Crystal	System	Method	Remark	Mean length of the stretching bonds [Å]
a-InGaZnO4 terminated by OH at an areal density of 6.9 nm⁻²	band of the antisymmetric C-H stretch of CH3 bonded to Si (4 modes per cell) at the reacting site before the step O-H* + O-SiMe2(NMe2)* → (O)2SiMe2* + HNMe2 (earlier: SiMe2(NMe2)2 binds at O-H and loses NMe2 as HNMe2), 1.2 nm² supercell	rev-vdW-DF2	one small patch, and a learned potential made the glass	1.103